DFT results

BaSn12Te13 (space group R-3) was studied in r²SCAN+rVV10, where its net magnetic moment μ equals 0.0 μB per atom.
MgIn2SiP4 (space group I-42m) was studied in r²SCAN+rVV10, where its net magnetic moment μ equals 0.0 μB per atom.